First-principles data

[DFT (r2SCAN)] CdAl4As4Se (space group R3m, rhombohedral): root-mean-square displacement of Cd along one axis at 0 K = 0.046 Å, root-mean-square displacement of Al along one axis at 0 K = 0.052 Å, root-mean-square displacement of As along one axis at 0 K = 0.042 Å, root-mean-square displacement of Se along one axis at 0 K = 0.044 Å
[r2SCAN+rVV10] AgCdAlTe3 (space group Cm, monoclinic): root-mean-square displacement of Ag along one axis at 0 K = 0.054 Å, root-mean-square displacement of Cd along one axis at 0 K = 0.049 Å, root-mean-square displacement of Al along one axis at 0 K = 0.056 Å, root-mean-square displacement of Te along one axis at 0 K = 0.043 Å